Simulation summary

rutile MoO2 | PBE (remark: doubtful) | electronic density of states near the Fermi level (within about 0.2 eV) 0.306 states/eV per atom | spin polarization around the Fermi energy 67.96 % | maximum local spin moment 1.146 μ_B
W3Mo4 (C2/m, monoclinic), (110) facet, 12.9 Å slab | EAM (force field) | surface energy per unit area 2.53 J m-2
RbLuOS (R3m, rhombohedral) | PBEsol | hole effective mass mh* harmonically averaged over directions 0.536 m_e
TaTeF2 (P4/mmm, tetragonal), Va_F^0 defect, 32-atom host supercell, chemical potentials taken from the elemental phases | rev-vdW-DF2 (remark: doubtful: it includes the strain energy of another functional's geometry) | energy of formation 4.24 eV
TiSiGe (P2/c, monoclinic) | PBE (remark: doubtful: it includes the strain energy of another functional's geometry) | E_f -0.46 eV/atom
perovskite CaRuO3, (100) facet, 11.1 Å slab | r2SCAN | E_vac − EF 4.51 eV
TiPtSi2, film, in (010) orientation,, film thickness ~11 Å, plane indexed on the ordered lattice | PBE | electronic density of states near the Fermi level (within about 0.2 eV) 0.752 states/eV per atom
Ru, film, in (10-10) orientation,, ≈9 Å thick, Ru → Mo substitution at the outermost Ru sites | LDA | electronic density of states near the Fermi level (within about 0.2 eV) 1.058 states/eV per atom
Na4H3F (P4/mmm, tetragonal), (110) facet, 9.5 Å slab | PBEsol+D3(BJ) | VBM depth below vacuum 4.25 eV
SnSb2Te4 (R-3m) | r2SCAN | theoretical lowest direct bandgap 0.388 eV
ZnSnSb2 (P-4m2, tetragonal), (001) facet, 14.1 Å slab | MACE-MPA-0 (machine-learned potential) | surface energy per unit area 0.11 J m-2
MnNiP2S6 (C2) | B3LYP | theoretical max. energy gap near EF 2.313 eV | theoretical gap between the highest occupied and lowest unoccupied levels 2.313 eV | maximum local spin moment 4.377 μ_B